AgHf23N12 [Pmm2] | PBEsol | ρ: 13.38 g/cm³ | decomposition energy (negative if stable): 102 meV/atom | density of states at the Fermi level: 0.41 per eV per atom
Hf₂Ti₃Si₄(113̄) surface [P2₁/c, #14] | r²SCAN | surface formation energy: 2.28 J/m²
La5In2 [C2/c], (31-2) surface | r²SCAN | work function Φ: 3.08 eV
CaZr(AsO₄)₂ [I4̄m2, #119] | B3LYP | computed Eg^dir: 5.86 eV | ρ: 4.48 g/cm³ | decomposition energy (negative if stable): 39 meV/atom
Dy₃Al₅O₁₂ [Ia3̄d, #230] | HSE06+D3 | volume per atom: 10.5 Å3/atom
Ti₈W₂Os [C2/m, #12] | r²SCAN (remark: the magnetic order is undecided) | largest site-resolved magnetic moment: 0.30 μB | volume magnetization μ0M: 0.00 T | abs(P(EF)): 0.00 % | E(lowest non-FM order) − E(FM): -3 meV per magnetic atom
AgCuInGaTe₄ [I4̄, #82] | r²SCAN | enthalpy of formation: -0.36 eV atom⁻¹
YNb2O5N [Pnma] | HSE06 | computed Eg^dir: 3.42 eV | computed Eg^SOC: 3.42 eV | ρ: 5.62 g/cm³ | decomposition energy (negative if stable): 81 meV/atom